[r²SCAN+U] Sr2MnReO6 (P21/c): mean atoms-in-molecules (AIM) basin volume for Sr = 15.9 Å3, mean atoms-in-molecules (AIM) basin volume for Mn = 9.2 Å3, mean atoms-in-molecules (AIM) basin volume for Re = 9.2 Å3, mean atoms-in-molecules (AIM) basin volume for O = 12.9 Å3